Computed values

| compound | symmetry | case | theory | remark | result |
|---|---|---|---|---|---|
| RuCo2Ni2Al5 intermetallic | Cm, monoclinic | (11-20) facet, t_film = 6.1 Å | PBEsol+DMFT | - | largest screened d-shell local moment in the paramagnetic phase 0.417 μ_B; instantaneous d-shell moment (maximum over sites) 1.428 μ_B; mass enhancement factor 1.458 |
| MnPd14Ga intermetallic | P4/mmm, tetragonal | point defect Zn_Pd (site 2 of 5), on 1 of 28 sublattice sites | HSE06 | - | density of states N(E) averaged over approximately E_F ± 0.4 eV 0.491 states/eV per atom; spin polarization near the Fermi level -35.67 %; maximum atom-resolved spin moment 4.430 μ_B |
| TaMo6 intermetallic | R-3, rhombohedral | point defect Zr_Ta, on 1 of 5 sublattice sites | r²SCAN+rVV10+SOC | doubtful: it includes the strain energy of another functional's geometry | substitution energy E_sub 0.59 eV |
| TiPt4 intermetallic | - | thin film exposing the (001) face, thickness t ≈ 14 Å (ordered-cell indices), Ir substitution at the outermost Pt sites | HISS+SOC | - | calculated energy gap 0.00 eV |
| TaPd intermetallic | P4/mmm, tetragonal | - | SevenNet-0 (machine-learned potential) | without LO-TO splitting | highest optical phonon frequency at Γ 108 cm^-1 |
| InAl4AsP4 | Imm2 | - | HSE06 | - | formation energy from the elements -0.63 eV atom⁻¹ |
| Pt2Sn intermetallic | I4/mmm, tetragonal | (100) facet, t_film = 5.9 Å | PET-MAD-S 1.6 (machine-learned potential) | - | surface formation energy 1.47 J/m² |
| TiCoNiZn | I-4m2 | - | r²SCAN | - | a 3.906 angstrom; c 6.332 angstrom; calculated density 7.938 g cm⁻³; mean nearest-neighbor separation 2.514 angstrom; average distance from Ti to its 12 nearest neighbors 2.597 angstrom |
| Cs4Te3Se3 | P1 | - | PBEsol | - | volume 38.4 A^3/atom |
| YSc2S3 (yttrium scandium sulfide) | P-3m1, trigonal | (10-10) facet, t_film = 6.4 Å | HSE06 | - | density of states N(E) averaged over approximately E_F ± 0.2 eV 0.567 states/eV per atom |
| Al2Ti8C3NO2 | Cm, monoclinic | - | HSEsol | - | density of states N(E) averaged over approximately E_F ± 0.4 eV 0.215 states/eV per atom |
| PdPtGe (palladium platinum germanide) | I-4m2, tetragonal | - | N12 | - | density of states N(E) averaged over approximately E_F ± 0.4 eV 0.337 states/eV per atom |